Calculated properties

Compound	Symmetry	Case	Theory	Result
(010) Ge1 Si2 Sn3 surface	No. 8	8.5 Å slab, dangling bonds saturated with H	r²SCAN	surface energy γ relative to the bulk crystal and gas-phase H<sub>2</sub> 0.266 J m-2
Ge1 Si6 Sn5	No. 8	substitutional Bi on the Sn site (Bi<sub>Sn</sub>) (site 3 of 5), substituted fraction x = 1/15	r²SCAN	a-axis length 11.62 Å; unit-cell edge length b 4.194 Å; lattice parameter c 13.89 Å; average nearest-neighbor distance at the 4-coordinate dopant site 2.781 Å; relative change in volume per atom 0.875 %
(100) Bi1 La2 N1 surface	No. 129	7.2 Å thick layer	BEEF-vdW	E<sub>vac</sub> − E<sub>VBM</sub> 3.16 eV
(110) Ni2 Ti3 W1 surface	No. 123	8.7 Å thick layer	PBEsol	density of electronic states g(E) within roughly 0.2 eV on either side of the Fermi level 1.361 states/eV per atom